{"formula": "bare Cu2O(111)", "case": "O atom (in CH3O3S; bonded to S; one of 2 alike) of reacted MeSO3H (split into CH3O3S (on Cu) and H (on O)), coverage 0.81 per nm²", "xc": "r²SCAN+rVV10", "remark": "another termination may be more stable; the surface is metastable, as it has a lower form; includes a rearrangement of the slab; other products may be lower", "interatomic distance between bonded O and S atoms [Å]": 1.45, "vertical distance above the highest heavy atom of the adsorbate-free surface [Å]": 1.6}